Computed values

Compound  Case  Functional  Remark  Result
bare Ru(0001) surface  dicobalt hexacarbonyl tert-butylacetylene adsorbed on a full inhibitor layer of butanethiol (bound by BuSH → C4H9S* + ½ H2; 5.7 per nm²), slab cell with a surface area of 1.57 nm²  rev-vdW-DF2//r²SCAN+rVV10  not checked against measurements  E_ads of the molecule (negative = bound) -0.60 eV
bare Cu(111) surface  reaction C3H7O* → C3H6O + H* at a full inhibitor layer of isopropanol (bound by iPrOH → C3H7O* + ½ H2; 3.4 per nm²), slab cell with a surface area of 1.48 nm²  r²SCAN+rVV10  this method missed its lab check on layers' densities and losses  reaction barrier 1.18 eV; ΔE_rxn to the adsorbed products 0.57 eV; reaction energy to the separated products 1.11 eV; ΔE_des (gaseous product) 0.54 eV